First-principles data

crystal & symmetry & system & theory & remark & result \\
\hline
monoclinic LaO$_4$Ta & P2$_1$/c & $\mathrm{N_{O}}$, Wyckoff site 4e at 0.33, 0.67, 0.95, growth conditions giving the lowest defect formation energy & r2SCAN with HSE06 band edges & - & E$_{form}$ (E$_F$ at midgap) 1.42 eV \\
H$_2$O$_2$Sr (101) & Pnma & outermost layer a half layer of O, subsurface 2 H & r2SCAN & - & offset of occupied surface levels above the VB edge 0.28 eV; depth of empty surface states below the conduction band minimum 0.19 eV; directionally averaged tensile surface stress 0.0 N/m \\
Zn(Ta$_{0.25}$Sb$_{0.75}$)$_2$O$_6$ & P4$_2$/mnm & chemically disordered alloy & r2SCAN & - & V/N 11.4 Å3/atom \\
CdMg$_2$O$_3$ & P-3m1 & $\mathrm{V_{Cd}}$, in the growth regime where the defect forms most readily & r2SCAN with HSE06 band edges & - & defect formation energy ΔH$_D$,q (q = +2, E$_F$ = E$_V$) 2.50 eV; defect formation energy ΔH$_D$,q (q = +1, E$_F$ = E$_V$) 3.43 eV; defect formation energy ΔH$_D$,q (q = 0, E$_F$ = E$_V$) 3.81 eV; defect formation energy ΔH$_D$,q (q = -1, E$_F$ = E$_V$) 3.94 eV; defect formation energy ΔH$_D$,q (q = -2, E$_F$ = E$_V$) 5.22 eV \\
ZnAl10O16 & R3m & F on O's site, site 9b at 0.17 0.83 0.76, in the growth that favours it most & r2SCAN with HSE06 band edges & further charges may be stable & E$_{form}$ (E$_F$ at midgap) 0.33 eV \\
Zr3IrS & Cmcm & (130) surface, ending in ZrIr over 2 Zr & r2SCAN & - & outward displacement of the outermost Zr atoms relative to the slab centre -0.32 angstrom; outward displacement of the outermost Ir atoms relative to the slab centre -0.30 angstrom \\
Y2Co12P7 & P-6 & (11-20) surface, ending in CoP over P and, on the other side, ending in Co over Y2P, Co and P & r2SCAN & - & mean E$_{surf}$ 2.18 J m-2; average isotropic surface stress (positive = tensile) 1.3 N/m \\
fluorite CaF$_2$ & - & ($\mathrm{F_{i}}$–$\mathrm{O_{F}}$) defect complex & HSE06 & O_F–F_i(+2) has rearranged away from the named sites; the host may rearrange around O_F(+2); the host may rearrange around F_i(+1) & binding energy E$_b$ for Fermi level at the host's own trapped hole's level (positive = bound) 0.98 eV \\
bixbyite In$_2$O$_3$ & - & ($\mathrm{Ga_{In}}$–$\mathrm{Ga_{In}}$) defect complex & PBE0 & - & binding energy E$_b$ for ($\mathrm{Ga_{In}}$-$\mathrm{Ga_{In}}$)$^{1+}$ formed from $\mathrm{Ga_{In}}^{0}$ + $\mathrm{Ga_{In}}^{1+}$ (positive = bound) 0.21 eV; binding energy E$_b$ for ($\mathrm{Ga_{In}}$-$\mathrm{Ga_{In}}$)$^{0}$ formed from $\mathrm{Ga_{In}}^{0}$ + $\mathrm{Ga_{In}}^{0}$ (positive = bound) -0.13 eV \\
Cu$_2$Se$_3$Si (010) & Cmc2$_1$ & outermost layer Cu2Se3Si, subsurface Cu2Se3Si & r2SCAN & - & calculated E$_g$(surface) 0.91 eV \\
Rh$_2$Si$_2$Tb (103) & I4/mmm & outermost layer Rh, subsurface Si & r2SCAN & - & outward displacement of the outermost Rh atoms relative to the slab centre -0.23 angstrom \\
Cu$_3$Mg$_2$Ni (0001) & R-3m & outermost layer 3 Cu, subsurface Mg & r2SCAN & - & electron work function 4.47 eV \\
Cd$_2$HgSeTe$_2$ & Cmc2$_1$ & $\mathrm{F_{Te}}$, in the growth regime where the defect forms most readily & r2SCAN+rVV10 with HSE06 band edges & - & E$_{form}$ (E$_F$ at midgap) 1.19 eV \\
WZ AlAs & - & $\mathrm{As_{i}}$, in the growth regime where the defect forms most readily & r2SCAN with HSE06 band edges & further charges may be stable & E$_{form}$ (E$_F$ at midgap) 3.16 eV \\
AgHg$_2$InS$_4$ (110) & I-42m & outermost layer Hg$_2$S$_2$, subsurface AgInS$_2$ and, on the other side, outermost layer AgInS$_2$, subsurface Hg$_2$S$_2$ & r2SCAN+rVV10 & - & mean E$_{surf}$ 0.47 J m-2; average isotropic surface stress (positive = tensile) 0.3 N/m \\
C$_{12}$H$_{10}$Cl$_2$CsN$_2$O$_4$ & P-1 & - & r2SCAN+rVV10 & - & calculated single-layer band gap 0.52 eV; calculated monolayer direct band gap 0.53 eV \\